Computed values

Compound, Symmetry, System, Theory, Lattice parameter c [Å], Mass per unit volume [g/cc], Average nearest-neighbor distance [Å], Shortest bond length from F to its first coordination sphere [Å], Maximum distance from F to its first-shell neighbors [Å], Mean transverse normal strain [%]
Ag₃TiF₇, R3m, under uniaxial strain of +1% in the [11-20] direction, r2SCAN, 9.694, 5.745, 2.058, 1.915, 1.979, -0.354